Crystal	Space group	Method	Hill shear modulus [GPa]	E_VRH [GPa]	νH	Longitudinal acoustic velocity (polycrystalline average) [km/s]	Aggregate shear-wave velocity VS [km/s]	Elastic Debye temperature θD [K]
WNb3C2N2	Pm	MACE-MPA-0 (machine-learned potential)	121.5	325.5	0.339	7.164	3.534	531.5